Simulation summary

r2SCAN+rVV10 on rev-vdW-DF2 geometries predicts that an ordered monolayer of the carboxylic acid C19H38O2 (R-COOH → RCOO* + ½ H2, R = octadecyl) on pristine (100) facet of Cu (coverage 4.51 molecules nm⁻², 2 per surface cell) (remark: not checked against measurements) has a SAM formation energy per molecule vs the unfunctionalized surface and gas-phase precursor (negative if exothermic) of -2.65 eV and a work function of the surface without the monolayer of 4.65 eV.